DFT results

KAc4AsTe4 (R-3m), metal: K by DFT (r2SCAN) => lower limit of the electrochemical stability window vs. K 0.07 V, theoretical K capacity of the first reduction plateau 52 mAh/g, oxidative decomposition voltage relative to potassium metal 1.12 V, first-step K extraction capacity 17 mAh/g